First-principles data

Task: estimate the DFT (r2SCAN) result for CdCo2O3 in P3m1 (remark: not the ground state).
Answer: lowest optical phonon at the zone centre (negative if imaginary) 41.78 cm⁻¹

Q: What does DFT (r2SCAN) give for MgMnCu4Si2S8 in Pm?
A: The energy of formation is -0.80 eV/atom.

Q: What does rev-vdW-DF2 give for Rb2TaSBr5 in I4mm?
A: The lowest optical phonon at the zone centre (negative if imaginary) is 16.81 cm⁻¹.

Task: estimate the DFT-PBEsol result for BaRhPO6 in P312.
Answer: volume 13.3 Å³/atom